Calculated properties

compound & system & functional & remark & result \\
\hline
peroxide O-O dimer (self-trapped holes, defect charge +2) in amorphous In-Ga-O (2:1 In:Ga) & averaged over sites at the valence band maximum & DD-PBE0 & a learned potential made the glass; not checked against measurements, and a related check on crystals missed & (+2/0) thermodynamic transition level below the conduction band edge 1.63 eV; (+2/0) thermodynamic transition level above the valence band edge 1.60 eV \\
nitrogen substituting for oxygen in amorphous InGaZnO$_4$ generated with a cooling rate of 270 K/ps & where the host O had one 1.93 Å bond to Zn and two bonds to In of 2.06 and 2.13 Å & DD-PBE0 & a learned potential made the glass; not checked against measurements, and a related check on crystals missed; one site in one model; includes a lasting rearrangement of the glass & (+1/-1) thermodynamic transition level below the conduction band edge 0.83 eV; (+1/-1) thermodynamic transition level above the valence band edge 2.60 eV \\
missing oxygen atom in amorphous In-Ga-Zn oxide with In, Ga and Zn in the atomic ratio 2:1:1 & simulation cell of 171 atoms, sample ID 6 & DD-PBE0 & a learned potential made the glass; not checked against measurements & (+2/0) charge transition level below the conduction band minimum, between the most stable site of each charge state 0.00 eV \\
interstitial O in amorphous In-Ga-Zn oxide (In:Ga:Zn = 2:1:3) & at a site where it rests at charge 0 as a peroxide ion, with O bonded to Ga at 1.91 Å, In at 2.38 Å, and O bonded to Zn at 2.01 Å, Zn at 2.02 Å, Zn at 2.15 Å & HSE06 (relaxed in HSE06) & a learned potential made the glass; not checked against measurements, and a related check on crystals missed; one site in one model; includes a lasting rearrangement of the glass & (0/-1) thermodynamic transition level below the conduction band edge 0.27 eV; (-1/-2) thermodynamic transition level below the conduction band edge 1.32 eV; (0/-2) thermodynamic transition level above the valence band edge 1.38 eV; (0/-1) thermodynamic transition level above the valence band edge 1.91 eV; (-1/-2) thermodynamic transition level above the valence band edge 0.86 eV \\